First-principles data

DFT (LDA) predicts that a 2D form of germanium selenide (remark: doubtful) has a conduction band minimum below the vacuum level of 3.99 eV.
MACE-MPA-0 (machine-learned potential) predicts that Fe₂Co₂NiPt (P4mm) (1 + 1 superlattice) has a bulk elastic modulus of 188 GPa.
BLYP+D3(BJ) predicts that a 2D form of In₂SeS (two layers, parallel, S over a hollow) (remark: doubtful) has an E_vac − E_VBM of 5.38 eV.
DFT-PBEsol predicts that PtNiSi₂ (Pmn2₁) (remark: doubtful: it includes the strain energy of another functional's geometry) has a formation energy from the elements of -0.65 eV per atom.